- HfO2 (polar orthorhombic Pca2₁) doped with Mg on 3.12% of the cation sublattice and charge-balanced by vacancies on 1.56% of O sites, (111) growth plane, +2% biaxial strain, disorder represented by a single quasi-random Hf31MgO63 supercell: r2SCAN+rVV10 average dynamical charge of Mg, Born (transverse) 2.26 e, average dynamical charge of Hf, Born (transverse) 5.16 e, average dynamical charge of O, Born (transverse) -2.58 e